Ta₄N₃ (I4/mmm), Ca-on-Ta substitution, rocksalt superstructure with ordered vacancies, minimum over the inequivalent sites by optB86b-vdW on r2SCAN geometries (remark: not checked against measurements) => solution energy (against bulk Ca and bulk Ta) -0.16 eV
interstitial Ni atom in a-SiOₓ (x = 1.5), +1 charge state, Fermi level at the middle of the gap, averaged over supercells using the most stable site in each by r2SCAN+rVV10 on r2SCAN geometries (remark: not checked against measurements; the glass is a bond-switching model) => solution energy (against bulk Ni) 2.69 eV, solution energy (against a free Ni atom) -2.16 eV
TaB₂ (P6/mmm), Mo-on-Ta substitution by optB86b-vdW on r2SCAN geometries (remark: not checked against measurements) => solution energy (against bulk Mo and bulk Ta) 1.13 eV
NbB₂ (P6/mmm), Na-on-Nb substitution by r²SCAN (remark: not checked against measurements; the ideal crystal is unstable in this method) => solution energy (against bulk Na and bulk Nb) 1.62 eV
Ni₃Si (Pm-3m), Re-on-Ni substitution by optB86b-vdW on r2SCAN geometries (remark: not checked against measurements) => solution energy (against bulk Re and bulk Ni) 1.62 eV
Mo₃Si (Pm-3n), Nb-on-Mo substitution, chemical potentials bounded by the elemental phases or spontaneous vacancy formation, competing compounds not considered by r²SCAN (remark: not checked against measurements) => solution energy (Mo-rich, Nb from bulk Nb) -0.38 eV, solution energy (Si-rich, Nb from bulk Nb) -0.83 eV
an extra Co atom in amorphous LaAlO3, charge -1, Fermi level at mid-gap, mean over cells' lowest sites by HSE06 on r2SCAN geometries (remark: not checked against measurements; a learned potential made the glass; an electronic state is unsure) => solution energy (against a free Co atom) 1.11 eV
WN (Pm-3m), interstitial Bi atom by optB86b-vdW on r2SCAN geometries (remark: not checked against measurements; it pushes an atom of W off its site) => solution energy (against bulk Bi) 6.69 eV
IrSi (Pnma), Ge-on-Ir substitution by PBEsol on r2SCAN geometries (remark: not checked against measurements) => solution energy (against bulk Ge and bulk Ir) 2.11 eV
TaSi₂ (P6₂22), Cl bound to the Ta vacancy, Cl with 5 Si and 1 Ta neighbors, including Ta vacancy formation, chemical potentials from gaseous Cl₂ for Cl and the pure element for Ta by r²SCAN (remark: not checked against measurements) => solution energy (without zero-point energy) 5.89 eV, solution energy (with zero-point energy) 5.92 eV
TiN (Fm-3m), Sn-on-Ti substitution, chemical potentials bounded by the elemental phases or spontaneous vacancy formation, competing compounds not considered by RPBE on r2SCAN geometries (remark: not checked against measurements) => solution energy (Ti-rich, Sn from bulk Sn) 5.63 eV, solution energy (N-rich, Sn from bulk Sn) 3.86 eV
Ta₂C (P-3m1), Rh-on-Ta substitution, chemical potentials bounded by the elemental phases or spontaneous vacancy formation, competing compounds not considered by PBEsol on r2SCAN geometries (remark: not checked against measurements) => solution energy (Ta-rich, Rh from bulk Rh) 1.78 eV, solution energy (C-rich, Rh from bulk Rh) 0.78 eV
amorphous HfAl₂O₅ with one added Ni atom, for q = 0, averaged over cells with only the lowest-energy site of each counted by DD-PBE0 on r2SCAN geometries (remark: not checked against measurements; a learned potential made the glass) => solution energy (against a free Ni atom) -1.52 eV
V₂N (P-31m), interstitial C atom, most stable site, C taken from diamond by r2SCAN+rVV10 on rescaled r2SCAN geometries (remark: not checked against measurements; the lowest interstitial has a host atom off its site, which may take a high barrier to reach; in the undisturbed crystal it would dissolve less, bind to vacancies more strongly and perhaps move faster) => solution energy (without zero-point energy) -0.12 eV
TiSi₂ (Fddd), Os-on-Ti substitution, chemical potentials bounded by the elemental phases or spontaneous vacancy formation, competing compounds not considered by PBEsol on r2SCAN geometries (remark: not checked against measurements) => solution energy (Ti-rich, Os from bulk Os) 0.76 eV, solution energy (Si-rich, Os from bulk Os) -1.25 eV
vitreous Ta₂O₅, one Ne atom, most stable location in one simulation box, center-to-nearest-atom distance in undisturbed glass: 2.6 Å, shortest contact: Ne···O 2.66 Å by rev-vdW-DF2 on r2SCAN+rVV10 geometries (remark: not checked against measurements; a learned potential made the glass) => solution energy (from the free gas, negative if bound) 0.00 eV